Relaxed structures from a DFT study of CH3CH2CH2 adsorbed on Rh(100)

They can include metastable forms and reference structures, such as a clean host or a free molecule. Learned potentials proposed many of the starting structures, and made any amorphous part.

A slab (C3H7Rh80), relaxed in rev-vdW-DF2 with the first 48 atoms held:
90
Lattice="10.7803 0 0 0 10.7803 0 0 0 25" pbc="T T F"
Rh 0 0 6
Rh 2.695 0 6
Rh 5.39 0 6
Rh 8.085 0 6
Rh 0 2.695 6
Rh 2.695 2.695 6
Rh 5.39 2.695 6
Rh 8.085 2.695 6
Rh 0 5.39 6
Rh 2.695 5.39 6
Rh 5.39 5.39 6
Rh 8.085 5.39 6
Rh 0 8.085 6
Rh 2.695 8.085 6
Rh 5.39 8.085 6
Rh 8.085 8.085 6
Rh 1.347 1.347 7.906
Rh 4.043 1.347 7.906
Rh 6.738 1.347 7.906
Rh 9.433 1.347 7.906
Rh 1.347 4.043 7.906
Rh 4.043 4.043 7.906
Rh 6.738 4.043 7.906
Rh 9.433 4.043 7.906
Rh 1.347 6.738 7.906
Rh 4.043 6.738 7.906
Rh 6.738 6.738 7.906
Rh 9.433 6.738 7.906
Rh 1.347 9.433 7.906
Rh 4.043 9.433 7.906
Rh 6.738 9.433 7.906
Rh 9.433 9.433 7.906
Rh 0 0 9.811
Rh 2.695 0 9.811
Rh 5.39 0 9.811
Rh 8.085 0 9.811
Rh 0 2.695 9.811
Rh 2.695 2.695 9.811
Rh 5.39 2.695 9.811
Rh 8.085 2.695 9.811
Rh 0 5.39 9.811
Rh 2.695 5.39 9.811
Rh 5.39 5.39 9.811
Rh 8.085 5.39 9.811
Rh 0 8.085 9.811
Rh 2.695 8.085 9.811
Rh 5.39 8.085 9.811
Rh 8.085 8.085 9.811
Rh 4.041 1.346 11.744
Rh 6.736 1.349 11.74
Rh 9.433 1.349 11.732
Rh 1.352 1.352 11.737
Rh 1.351 4.04 11.735
Rh 4.043 4.041 11.743
Rh 6.737 4.042 11.741
Rh 9.432 4.043 11.733
Rh 1.343 6.738 11.728
Rh 4.043 6.738 11.731
Rh 6.738 6.738 11.733
Rh 9.433 6.74 11.73
Rh 1.345 9.435 11.729
Rh 4.042 9.433 11.732
Rh 6.738 9.434 11.732
Rh 9.433 9.431 11.73
Rh 2.688 5.406 13.549
Rh 10.776 0.002 13.556
Rh 2.683 2.705 13.592
Rh 5.375 2.697 13.622
Rh 8.084 2.694 13.555
Rh 10.772 2.695 13.555
Rh -0.001 5.39 13.556
Rh 5.389 5.398 13.553
Rh 8.091 5.394 13.553
Rh 0 8.086 13.557
Rh 2.696 8.083 13.553
Rh 5.389 8.089 13.556
Rh 8.084 8.086 13.556
Rh 2.683 10.762 13.553
Rh 5.398 10.775 13.555
Rh 8.091 10.778 13.553
H 3.01 2.75 15.601
H 3.94 0.344 15.748
C 5.215 2.864 15.699
H 5.442 3.928 15.887
H 6.042 2.247 16.087
C 3.878 2.456 16.282
C 3.753 0.983 16.639
H 2.752 0.736 17.021
H 3.665 3.08 17.172
H 4.497 0.7 17.399

A slab (C3H7Rh80), relaxed in rev-vdW-DF2 with the first 48 atoms held:
90
Lattice="10.7803 0 0 0 10.7803 0 0 0 25" pbc="T T F"
Rh 0 0 6
Rh 2.695 0 6
Rh 5.39 0 6
Rh 8.085 0 6
Rh 0 2.695 6
Rh 2.695 2.695 6
Rh 5.39 2.695 6
Rh 8.085 2.695 6
Rh 0 5.39 6
Rh 2.695 5.39 6
Rh 5.39 5.39 6
Rh 8.085 5.39 6
Rh 0 8.085 6
Rh 2.695 8.085 6
Rh 5.39 8.085 6
Rh 8.085 8.085 6
Rh 1.347 1.347 7.906
Rh 4.043 1.347 7.906
Rh 6.738 1.347 7.906
Rh 9.433 1.347 7.906
Rh 1.347 4.043 7.906
Rh 4.043 4.043 7.906
Rh 6.738 4.043 7.906
Rh 9.433 4.043 7.906
Rh 1.347 6.738 7.906
Rh 4.043 6.738 7.906
Rh 6.738 6.738 7.906
Rh 9.433 6.738 7.906
Rh 1.347 9.433 7.906
Rh 4.043 9.433 7.906
Rh 6.738 9.433 7.906
Rh 9.433 9.433 7.906
Rh 0 0 9.811
Rh 2.695 0 9.811
Rh 5.39 0 9.811
Rh 8.085 0 9.811
Rh 0 2.695 9.811
Rh 2.695 2.695 9.811
Rh 5.39 2.695 9.811
Rh 8.085 2.695 9.811
Rh 0 5.39 9.811
Rh 2.695 5.39 9.811
Rh 5.39 5.39 9.811
Rh 8.085 5.39 9.811
Rh 0 8.085 9.811
Rh 2.695 8.085 9.811
Rh 5.39 8.085 9.811
Rh 8.085 8.085 9.811
Rh 1.342 1.344 11.727
Rh 4.041 1.348 11.729
Rh 9.431 1.347 11.731
Rh 6.739 1.35 11.729
Rh 1.342 4.042 11.724
Rh 4.041 4.04 11.728
Rh 6.733 4.049 11.735
Rh 9.429 4.041 11.729
Rh 1.352 6.744 11.741
Rh 4.041 6.733 11.74
Rh 6.734 6.74 11.738
Rh 9.431 6.741 11.737
Rh 1.357 9.423 11.746
Rh 4.044 9.435 11.737
Rh 6.739 9.435 11.733
Rh 9.434 9.431 11.738
Rh 2.69 0.021 13.547
Rh 5.395 0.011 13.547
Rh 2.675 5.363 13.542
Rh 8.086 0.003 13.556
Rh 10.778 0.001 13.557
Rh -0.001 2.695 13.555
Rh 2.694 2.694 13.55
Rh 5.387 2.691 13.554
Rh 8.082 2.696 13.556
Rh 5.395 5.374 13.57
Rh 8.09 5.388 13.555
Rh 10.775 5.388 13.555
Rh 2.679 8.078 13.627
Rh 5.374 8.089 13.608
Rh 8.069 8.086 13.56
Rh 10.771 8.083 13.56
H 3.211 8.04 15.444
C 4.372 8.019 15.439
H 4.773 5.881 15.666
H 4.63 8.978 15.921
H 6.958 7.124 16.113
C 4.807 6.824 16.28
C 6.193 6.991 16.897
H 4.06 6.643 17.078
H 6.468 6.109 17.494
H 6.224 7.875 17.552

A slab (C3H7Rh80), relaxed in rev-vdW-DF2 with the first 48 atoms held:
90
Lattice="10.7803 0 0 0 10.7803 0 0 0 25" pbc="T T F"
Rh 0 0 6
Rh 2.695 0 6
Rh 5.39 0 6
Rh 8.085 0 6
Rh 0 2.695 6
Rh 2.695 2.695 6
Rh 5.39 2.695 6
Rh 8.085 2.695 6
Rh 0 5.39 6
Rh 2.695 5.39 6
Rh 5.39 5.39 6
Rh 8.085 5.39 6
Rh 0 8.085 6
Rh 2.695 8.085 6
Rh 5.39 8.085 6
Rh 8.085 8.085 6
Rh 1.347 1.347 7.906
Rh 4.043 1.347 7.906
Rh 6.738 1.347 7.906
Rh 9.433 1.347 7.906
Rh 1.347 4.043 7.906
Rh 4.043 4.043 7.906
Rh 6.738 4.043 7.906
Rh 9.433 4.043 7.906
Rh 1.347 6.738 7.906
Rh 4.043 6.738 7.906
Rh 6.738 6.738 7.906
Rh 9.433 6.738 7.906
Rh 1.347 9.433 7.906
Rh 4.043 9.433 7.906
Rh 6.738 9.433 7.906
Rh 9.433 9.433 7.906
Rh 0 0 9.811
Rh 2.695 0 9.811
Rh 5.39 0 9.811
Rh 8.085 0 9.811
Rh 0 2.695 9.811
Rh 2.695 2.695 9.811
Rh 5.39 2.695 9.811
Rh 8.085 2.695 9.811
Rh 0 5.39 9.811
Rh 2.695 5.39 9.811
Rh 5.39 5.39 9.811
Rh 8.085 5.39 9.811
Rh 0 8.085 9.811
Rh 2.695 8.085 9.811
Rh 5.39 8.085 9.811
Rh 8.085 8.085 9.811
Rh 1.346 1.349 11.738
Rh 4.042 1.346 11.731
Rh 6.736 1.343 11.729
Rh 9.436 1.346 11.737
Rh 4.038 4.037 11.727
Rh 6.736 4.037 11.723
Rh 9.439 4.047 11.739
Rh 1.338 4.052 11.745
Rh 1.348 6.74 11.738
Rh 4.042 6.736 11.729
Rh 6.735 6.736 11.729
Rh 9.427 6.736 11.741
Rh 1.351 9.435 11.732
Rh 4.046 9.434 11.73
Rh 6.746 9.426 11.738
Rh 9.436 9.429 11.738
Rh 2.714 5.385 13.548
Rh 8.057 5.364 13.539
Rh 2.704 8.09 13.547
Rh 2.697 0.001 13.556
Rh 8.086 0.009 13.555
Rh 2.696 2.693 13.557
Rh 5.39 2.695 13.555
Rh 8.083 2.69 13.553
Rh 10.778 2.686 13.559
Rh 5.388 5.389 13.551
Rh 10.774 5.372 13.628
Rh 0.003 8.073 13.611
Rh 5.383 8.082 13.554
Rh 8.066 8.095 13.579
Rh 0.001 10.765 13.559
Rh 5.391 10.778 13.556
H 10.741 5.893 15.449
C 10.657 7.053 15.426
H 8.493 7.414 15.522
H 0.799 7.357 15.951
C 9.401 7.426 16.2
H 9.493 8.463 16.559
H 8.919 5.449 16.977
C 9.083 6.47 17.355
H 8.177 6.788 17.89
H 9.917 6.441 18.073

A slab (C3H7Rh80), relaxed in rev-vdW-DF2 with the first 48 atoms held:
90
Lattice="10.7803 0 0 0 10.7803 0 0 0 25" pbc="T T F"
Rh 0 0 6
Rh 2.695 0 6
Rh 5.39 0 6
Rh 8.085 0 6
Rh 0 2.695 6
Rh 2.695 2.695 6
Rh 5.39 2.695 6
Rh 8.085 2.695 6
Rh 0 5.39 6
Rh 2.695 5.39 6
Rh 5.39 5.39 6
Rh 8.085 5.39 6
Rh 0 8.085 6
Rh 2.695 8.085 6
Rh 5.39 8.085 6
Rh 8.085 8.085 6
Rh 1.347 1.347 7.906
Rh 4.043 1.347 7.906
Rh 6.738 1.347 7.906
Rh 9.433 1.347 7.906
Rh 1.347 4.043 7.906
Rh 4.043 4.043 7.906
Rh 6.738 4.043 7.906
Rh 9.433 4.043 7.906
Rh 1.347 6.738 7.906
Rh 4.043 6.738 7.906
Rh 6.738 6.738 7.906
Rh 9.433 6.738 7.906
Rh 1.347 9.433 7.906
Rh 4.043 9.433 7.906
Rh 6.738 9.433 7.906
Rh 9.433 9.433 7.906
Rh 0 0 9.811
Rh 2.695 0 9.811
Rh 5.39 0 9.811
Rh 8.085 0 9.811
Rh 0 2.695 9.811
Rh 2.695 2.695 9.811
Rh 5.39 2.695 9.811
Rh 8.085 2.695 9.811
Rh 0 5.39 9.811
Rh 2.695 5.39 9.811
Rh 5.39 5.39 9.811
Rh 8.085 5.39 9.811
Rh 0 8.085 9.811
Rh 2.695 8.085 9.811
Rh 5.39 8.085 9.811
Rh 8.085 8.085 9.811
Rh 1.342 1.347 11.724
Rh 4.04 1.345 11.728
Rh 9.429 1.346 11.729
Rh 6.733 1.354 11.735
Rh 1.352 4.049 11.741
Rh 4.041 4.038 11.74
Rh 6.734 4.045 11.738
Rh 9.431 4.046 11.737
Rh 1.357 6.728 11.746
Rh 4.044 6.74 11.737
Rh 6.739 6.74 11.733
Rh 9.434 6.736 11.738
Rh 1.342 9.429 11.727
Rh 4.041 9.433 11.729
Rh 6.739 9.435 11.73
Rh 9.431 9.432 11.731
Rh 2.676 2.668 13.542
Rh 2.69 8.105 13.547
Rh 5.395 8.096 13.547
Rh -0.001 0 13.555
Rh 8.082 0.001 13.556
Rh 5.395 2.679 13.569
Rh 8.09 2.693 13.555
Rh 10.775 2.693 13.554
Rh 2.679 5.383 13.627
Rh 5.374 5.394 13.608
Rh 8.069 5.391 13.56
Rh 10.771 5.388 13.56
Rh 8.086 8.088 13.556
Rh 10.778 8.086 13.557
Rh 2.694 10.779 13.55
Rh 5.387 10.776 13.554
H 3.214 5.344 15.445
C 4.375 5.324 15.441
H 4.78 3.186 15.664
H 4.632 6.283 15.925
H 6.962 4.437 16.118
C 4.811 4.128 16.281
C 6.196 4.297 16.899
H 4.064 3.941 17.076
H 6.473 3.415 17.493
H 6.223 5.178 17.559

A slab (C3H7Rh80), relaxed in rev-vdW-DF2 with the first 48 atoms held:
90
Lattice="10.7803 0 0 0 10.7803 0 0 0 25" pbc="T T F"
Rh 0 0 6
Rh 2.695 0 6
Rh 5.39 0 6
Rh 8.085 0 6
Rh 0 2.695 6
Rh 2.695 2.695 6
Rh 5.39 2.695 6
Rh 8.085 2.695 6
Rh 0 5.39 6
Rh 2.695 5.39 6
Rh 5.39 5.39 6
Rh 8.085 5.39 6
Rh 0 8.085 6
Rh 2.695 8.085 6
Rh 5.39 8.085 6
Rh 8.085 8.085 6
Rh 1.347 1.347 7.906
Rh 4.043 1.347 7.906
Rh 6.738 1.347 7.906
Rh 9.433 1.347 7.906
Rh 1.347 4.043 7.906
Rh 4.043 4.043 7.906
Rh 6.738 4.043 7.906
Rh 9.433 4.043 7.906
Rh 1.347 6.738 7.906
Rh 4.043 6.738 7.906
Rh 6.738 6.738 7.906
Rh 9.433 6.738 7.906
Rh 1.347 9.433 7.906
Rh 4.043 9.433 7.906
Rh 6.738 9.433 7.906
Rh 9.433 9.433 7.906
Rh 0 0 9.811
Rh 2.695 0 9.811
Rh 5.39 0 9.811
Rh 8.085 0 9.811
Rh 0 2.695 9.811
Rh 2.695 2.695 9.811
Rh 5.39 2.695 9.811
Rh 8.085 2.695 9.811
Rh 0 5.39 9.811
Rh 2.695 5.39 9.811
Rh 5.39 5.39 9.811
Rh 8.085 5.39 9.811
Rh 0 8.085 9.811
Rh 2.695 8.085 9.811
Rh 5.39 8.085 9.811
Rh 8.085 8.085 9.811
Rh 1.348 1.348 11.733
Rh 4.044 1.347 11.73
Rh 6.736 1.348 11.73
Rh 9.434 1.347 11.732
Rh 1.348 4.043 11.741
Rh 4.043 4.042 11.733
Rh 6.739 4.042 11.732
Rh 9.434 4.044 11.74
Rh 1.346 6.737 11.744
Rh 4.043 6.738 11.731
Rh 6.738 6.738 11.732
Rh 9.432 6.739 11.744
Rh 1.344 9.429 11.736
Rh 4.043 9.437 11.728
Rh 6.739 9.435 11.729
Rh 9.437 9.428 11.737
Rh 2.71 8.092 13.549
Rh 0 0.008 13.555
Rh 2.695 0 13.556
Rh 5.391 0 13.557
Rh 8.087 0.004 13.556
Rh -0.001 2.696 13.555
Rh 2.699 2.689 13.553
Rh 5.391 2.697 13.556
Rh 8.082 2.689 13.554
Rh 0.003 5.404 13.621
Rh 2.703 5.391 13.553
Rh 5.394 5.392 13.556
Rh 8.08 5.382 13.555
Rh 0.009 8.097 13.592
Rh 5.388 8.084 13.553
Rh 8.067 8.097 13.552
H 0.025 7.758 15.605
C 0.169 5.555 15.699
H 8.414 6.796 15.757
H 1.235 5.338 15.886
H 10.341 4.72 16.085
C 10.526 6.886 16.287
C 9.053 6.99 16.648
H 8.793 7.986 17.032
H 0.371 7.106 17.175
H 8.782 6.24 17.407
